Simulation summary

compound  system  functional  remark  d_min(C_ads-Mo_surf) [Å]  d_min(Hf_ads-O_surf) [Å]  d_min(N_ads-Mo_surf) [Å]  d_min(H_ads-Mo_surf) [Å]  largest Hf-N bond length change upon adsorption [Å]  largest C-H bond length change upon adsorption [Å]
Hf(NEt2)4 adsorbed on Mo(110), with half a layer of O in threefold hollows (2×1)  coverage 0.55 per nm², intact  r2SCAN+rVV10  at best metastable, as a reacted form is lower in r2SCAN+rVV10  2.54  2.37  2.25  1.98  0.253  0.076